DFT results

- monoclinic Zn₂MoO₄(SeO₃) (P2₁): r2SCAN rms displacement of Zn along the a axis at 298 K 0.097 Å, rms vibrational amplitude of Zn in the b direction at 298 K 0.111 Å, 298 K rms displacement ⟨u_c²⟩^(1/2) of zinc atoms 0.111 Å, rms displacement of Mo along the a axis at 298 K 0.095 Å, rms vibrational amplitude of Mo in the b direction at 298 K 0.115 Å, 298 K rms displacement ⟨u_c²⟩^(1/2) of molybdenum atoms 0.098 Å
- erniggliite (Tl₂SnAs₂S₆): r2SCAN+rVV10 298 K rms displacement ⟨u_c²⟩^(1/2) of thallium atoms 0.146 Å, 298 K rms displacement ⟨u_⊥c²⟩^(1/2) of thallium atoms 0.221 Å, 298 K rms displacement ⟨u_c²⟩^(1/2) of tin atoms 0.134 Å, 298 K rms displacement ⟨u_⊥c²⟩^(1/2) of tin atoms 0.098 Å, 298 K rms displacement ⟨u_c²⟩^(1/2) of arsenic atoms 0.119 Å, 298 K rms displacement ⟨u_⊥c²⟩^(1/2) of arsenic atoms 0.123 Å